formula, system, theory, remark, energy difference ΔE with respect to H at the surface adsorption site [eV]
interstitial H beneath the mixed Si/Ti-terminated (131) surface of C54 TiSi2, "axes a < b < c, the most weakly bound atom of an adsorbed layer of 9.5 H atoms/nm² (7 per cell), with the others left on the surface, most stable site 2.15 to 4.3 Å deep", BEEF-vdW on rescaled rev-vdW-DF2 geometries, the same calculation in rev-vdW-DF2 missed its lab check on pure metals, 0.81
interstitial H beneath the Ni-terminated (100) surface of δ-Ni2Si, "axis convention b < a < c, 9.6 H atoms per nm² (5 per cell), most weakly bound atom in the most stable subsurface site at 2.15–4.3 Å, other atoms of the layer left on the surface", rev-vdW-DF2, "this method missed its lab check on pure metals; reference state: metastable, as a structure with two adatoms bonded lies lower", 1.07
interstitial H in the subsurface of Ni/Si-terminated NiSi(010), "b < a < c setting, least strongly bound H of an adlayer of 10.4 nm⁻² (6/cell), others kept on the surface, lowest-energy subsurface site ≤ 2.15 Å deep", r2SCAN+rVV10 on rescaled rev-vdW-DF2 geometries, the same calculation in rev-vdW-DF2 missed its lab check on pure metals, 0.96
subsurface H interstitial in N-terminated ε-TaN(10-11), "weakest-bound H at 9.5 atoms/nm² (8/cell), most stable subsurface site at depth ≤ 2.15 Å, others still adsorbed", BEEF-vdW on rescaled rev-vdW-DF2 geometries, the same calculation in rev-vdW-DF2 missed its lab check on pure metals, 0.90